At the RPBE level, the Cu adatom on Al/Cu-terminated D513 Cu2Al3(11-20) (ideal, unreconstructed surface) (remark: not checked against measurements; this ideal face wouldn't be stable in equilibrium) shows an E_f,eff (300 °C, stoichiometric bulk reference) of -0.02 eV.
According to DFT (PBEsol), Pd on Al's site paired with one Al vacancy in Pd2Al3 (P-3m1) (remark: the same calculation in r2SCAN missed its lab check on diffusion in compounds; its lowest form is 2 × Al vacancy plus Pd interstitial) has an effective defect formation energy in the stoichiometric compound at 300 °C of 4.25 eV.
According to DFT (r2SCAN), the Al vacancy on Al-terminated C2/m CuAl(110) (ideal cut, lowest-energy termination, cell with β = 125°) (remark: not checked against measurements; a lower form of the defect may exist; this ideal face wouldn't be stable in equilibrium) has an E_f,eff (300 °C, stoichiometric bulk reference) of 0.25 eV.
According to RPBE, the Al adatom on the CsCl-type RhAl(100) surface with Al termination (ideal surface with the energetically preferred termination) (remark: not checked against measurements; uses lower magnetic states in which it wasn't relaxed; this ideal face wouldn't be stable in equilibrium) has an E_f,eff (300 °C, stoichiometric bulk reference) of 0.15 eV.
At the RPBE level, the Mo adatom on Al-terminated A15 Mo3Al(110) (ideal cut, lowest-energy termination) (remark: not checked against measurements; uses lower magnetic states in which it wasn't relaxed; this ideal face wouldn't be stable in equilibrium) shows an E_f,eff (300 °C, stoichiometric bulk reference) of 0.90 eV.
According to RPBE, a missing Li atom in Al3Li (#221) (remark: the same calculation in r2SCAN missed its lab check on diffusion in compounds) has an effective defect formation energy in the stoichiometric compound at 300 °C of 0.56 eV.
At the DFT (r2SCAN) level, paired La and Si vacancies in LaSi2 (#141) (remark: this method missed its lab check on diffusion in compounds) shows an effective defect formation energy in the stoichiometric compound at 300 °C of 1.51 eV.
According to DFT (r2SCAN), a vacancy on the Al sublattice at the Al/Zr-terminated (111) facet of L1_2-type Al3Zr (ideal, unreconstructed surface) (remark: not checked against measurements) has an E_f,eff (300 °C, stoichiometric bulk reference) of 1.75 eV.
According to DFT (PBEsol), Sc vacancy in ScSi (Cmcm) (remark: the same calculation in r2SCAN missed its lab check on diffusion in compounds) has an effective defect formation energy in the stoichiometric compound at 300 °C of 2.26 eV.
At the DFT (PBEsol) level, the Al adatom on the Al/Ru-terminated (112) surface of Os2Al3-type Ru2Al3 (ideal surface with the energetically preferred termination) (remark: not checked against measurements; this ideal face wouldn't be stable in equilibrium; uses lower magnetic states in which it wasn't relaxed) shows an E_f,eff (300 °C, stoichiometric bulk reference) of -0.03 eV.
According to RPBE, the Al adatom on Al/Nb-terminated D022 Al3Nb(112) (ideal, unreconstructed surface) (remark: not checked against measurements; uses lower magnetic states in which it wasn't relaxed) has an E_f,eff (300 °C, stoichiometric bulk reference) of 0.76 eV.
At the RPBE level, an Al interstitial in AuAl2 (#225) (remark: not checked against measurements) shows an effective defect formation energy in the stoichiometric compound at 300 °C of 1.41 eV.